Simulation summary

* the reaction CoCp(CO)2* → Co(CO)2* + (Cp)* on Si-terminated CoSi2(111) precovered with 6.1 Co per nm², 1.49 nm² cell: rev-vdW-DF2 (remark: this method missed its lab check on clean surfaces' barriers; DFT didn't follow the whole path; the clean surface's value is doubtful) coverage-induced shift of the transition-state energy from its clean-surface value, both relative to the gas phase -1.54 eV
* [Sb(C10H13N2O8)] species in an aqueous medium, octahedral, singlet, ligand bound by 2 amine N and 4 carboxyl O, protonated at carboxyl O; ligand, in any protonation state: ethylenediaminetetraacetate: ωB97M-V/SMD//B3LYP-D4 with 12 explicit outer waters sum of IAO charges on the outer-shell water molecules -0.17 e
* monoclinic HfO2, pair made of a H interstitial and substitutional Nb on the Hf site, charge +1, spin 1/2, about C1 symmetry, nucleus: Nb with 7 O at 2.05 to 2.20 Å and 1 H at 2.33 Å, part of the defect and with the most spin: r²SCAN on HSE06 geometries net unpaired spin inside the atomic Voronoi polyhedron 0.743 electrons
* rock salt Al0.67Sc0.33N with Zn on 2.08% of the cation sites and Hf on 2.08% of the cation sites, stress-free, one quasi-random Al30Sc16HfZnN48 cell: r²SCAN+rVV10 Al effective coordination number 5.8, mean bond length at Al sites 2.074 Å, Sc effective coordination number 5.9, mean bond length at Sc sites 2.165 Å, Zn effective coordination number 5.8, mean bond length at Zn sites 2.171 Å
* SiO2 on (001) silicon, Si atom (bonded to 3 Si at 2.35 to 2.45 Å; 0.0 Å from the defect's centre; 0.5 Å into the Si from the interface) at a Si dangling bond (backed by three Si) (charge -1; 0.5 Å into the Si from the interface) in a stack: r²SCAN ΔSCF on HSE06 geometries (remark: atoms' shifts narrowly missed their lab check; one small model of the interface; the frozen core made Si's shifts 12% too large in test molecules) Si 2p core-level shift relative to the mean binding energy inside defect-free Si -1.40 eV
* one adsorbed C atom on the bare (110) surface of InP: r²SCAN+rVV10 (remark: this method missed its lab check on barriers; the adatom is only metastable, as it can enter the surface; a lower route may have been missed; a lower site may have been missed; the adatom is metastable, as it's lower once it enters or rearranges the surface; it may sink or react before it hops) lowest-barrier direction's hop activation energy 1.124 eV
* gaseous SiHBr2I, name: dibromoiodosilane: binary-encounter-Bethe (BEB) theory on G0W0 levels//ωB97X-D3(BJ) (remark: not checked against measurements) electron-impact ionisation rate coefficient for Maxwellian electrons at kT = 2 eV 5.8e-16 m³/s, electron-impact ionisation rate coefficient for Maxwellian electrons at kT = 3 eV 4.8e-15 m³/s, electron-impact ionisation rate coefficient for Maxwellian electrons at kT = 5 eV 3e-14 m³/s, electron-impact ionisation rate coefficient for Maxwellian electrons at kT = 10 eV 1.4e-13 m³/s
* W(s) in Im-3m, etch reaction W(s) + 6 CO(g) → W(CO)6(g): rev-vdW-DF2//r²SCAN+rVV10 (remark: not checked against measurements) energy of the overall reaction per atom removed -4.96 eV
* ZrHfO4 in Pc, monoclinic, pair made of substitutional C on the O site and substitutional Al on the Zr site, polar orthorhombic phase, Hf and Zr in alternate (001) planes, charge 0, spin 1/2, on the O site with 1 Hf and 2 Zr at a mean 2.11 Å, about C1 symmetry, nucleus: Hf with 7 O at 2.03 to 2.84 Å and 1 C at 2.31 Å, 2.31 Å from the atom with the most spin: HSE (remark: the isotropic part lacks core polarization) ¹⁷⁷Hf Fermi contact hyperfine interaction -27.0 MHz, axial part (A∥ − A_iso)/2 of the ¹⁷⁷Hf hyperfine tensor 0.50 MHz
* amorphous Y2Si2O7, one triplet O2 molecule, at one cell's bottleneck, in a ring of 2 Y, 3 Si and 5 O atoms, centred 1.28 Å from the nearest atom of the undisturbed glass, closest contact O to O 2.30 Å: r²SCAN+rVV10 (remark: not checked against measurements; a learned potential made the glass; bonds of the glass change; the search can miss sites where the gas takes an electron or reacts; the gas is partly an ion, which semilocal DFT favours; a lower path may be missing) bottleneck energy of the easiest permeation path through the glass, relative to the permeant in vacuum 2.86 eV, activation energy for diffusion, from the most stable site to the top of the easiest path through the glass 2.68 eV, ZPE-corrected minus uncorrected permeation barrier 0.05 eV
* GaN in P63mc, hexagonal, Mg interstitial at a threading edge dislocation, Burgers vector 1/3⟨11-20⟩, line along [0001], glide plane (1-100), core structure: 8 ring, one defect per 10.4 Å of line: r²SCAN (remark: not checked against measurements) (+2/+1) transition level above the bulk valence band maximum for the defect at the dislocation core 1.00 eV, (+1/0) transition level above the bulk valence band maximum for the defect at the dislocation core 1.08 eV
* reaction Ru(hfac)2(CO)2* → Ru(hfac)(CO)2* + hfac* on Ru(0001) precovered with 23.9 B per nm², 1.59 nm² cell, hfac: hexafluoroacetylacetonate: harmonic transition-state theory on r²SCAN+rVV10//rev-vdW-DF2 (remark: the same calculation in rev-vdW-DF2 missed its lab check on clean surfaces' barriers; the surface itself rearranges; the search may have missed a lower arrangement of the layer; only an estimate, as no saddle converged; may be too fast, as any rise to the separated fragments isn't counted) log10 k_fwd (s⁻¹) at 200 °C 2.1, log10 k_fwd (s⁻¹) at 300 °C 4.2, log10 k_fwd (s⁻¹) at 400 °C 5.7, log10 of the reactive sticking probability at 300 °C -4.3